Computed values

formula & space group & case & theory & remark & W$_{sep}$(with F) − W$_{sep}$(pure) per F atom for rigid cleavage [eV] & peak tensile stress in unrelaxed cleavage [GPa] & relative change in peak traction with respect to the pure crystal [%] \\
\hline
cubic molybdenum & Im$\bar{3}$m & cleavage through a sheet of interstitial F in the (100) plane, F coverage 2.52 atoms nm⁻² or 1 per 4 primitive 1×1 cells, no net cell charge, cleavage through a 1.58 Å interlayer gap & r²SCAN & not checked against measurements; r2SCAN probably overstates the clean faces' magnetism & -5.55 & 30.7 & -28.4 \\